Simulation summary

low-cristobalite SiO2(101) carrying 4.9 non-geminal silanols per nm², one impact of a neutral 25 eV Ar atom, incident along the normal, aimed at a point 0.1 Å from the highest Si atom, on a line that passes 0.87 Å from O at the top and 1.68 Å from H 0.1 Å above the top, slab at 0 K
functional: r2SCAN molecular dynamics
remark: the total energy wasn't well conserved; one trajectory, not a mean
kinetic energy of the retained atoms at the end of the 315 fs run: 5.27 eV
change in potential energy ΔU at the end of the trajectory, t = 315 fs: 4.46 eV
accumulated damping loss E_damp to the surrounding solid at the last time step (t = 315 fs): 13.80 eV